DFT results

AlZnCuPd (P4mm), (110) face, 12.9 Å thick film
functional: DFT-PBEsol
surface energy σ: 1.34 J/m2

TiCuGe (Pnma), (010) face, 3.8 Å thick film
functional: hybrid DFT (HSE06)
remark: doubtful: it includes the strain energy of another functional's geometry
surface energy σ: 1.58 J/m2

Pd2SrSb (Pnma), (001) face, 9.5 Å thick film
functional: r²SCAN+SOC
remark: doubtful: it includes the strain energy of another functional's geometry
surface energy σ: 0.98 J/m2

CoHfSi3 (Cmmm), (100) face, 5.7 Å thick film
functional: SevenNet-l3i5 (machine-learned potential)
surface energy σ: 1.64 J/m2

β-BiCsS2 (P2_1/c), (001) face, 3.6 Å thick film
functional: PBEsol+D3(BJ)
remark: doubtful: it includes the strain energy of another functional's geometry
surface energy σ: 0.44 J/m2

cesium hexafluoroaurate(V) (CsAuF6) (R-3m), (11-20) face, 16.1 Å thick film
functional: vdW-DF3-opt1
remark: doubtful: it includes the strain energy of another functional's geometry
surface energy σ: 0.14 J/m2

Mg2TaN3 (C2/c), (110) surface, 9.9 Å film
functional: r²SCAN+SOC
remark: doubtful: it includes the strain energy of another functional's geometry
surface energy σ: 1.61 J/m2

Zr2Y2N3 (C2/m), (001) face, 11.1 Å thick film
functional: PET-OMat-S (machine-learned potential)
surface energy σ: 1.25 J/m2

germanium oxide (GeO2) (C2/m), (001) face, 10.5 Å thick film
functional: rigid-ion Morse (force field)
surface energy σ: 1.44 J/m2

Mg3Zr4 (P63/m), (0001) surface, 5.0 Å film
functional: hybrid DFT (HSE06)
remark: doubtful: it includes the strain energy of another functional's geometry
surface energy σ: 1.24 J/m2

Ag3Rh2Mg4 (P-3m1), (10-10) face, 15.4 Å thick film
functional: PET-MAD-S 1.6 (machine-learned potential)
surface energy σ: 1.53 J/m2

BaMgF4 (Cmcm), (010) surface, 21.6 Å film
functional: DFT (LDA)
remark: doubtful: it includes the strain energy of another functional's geometry
surface energy σ: 0.36 J/m2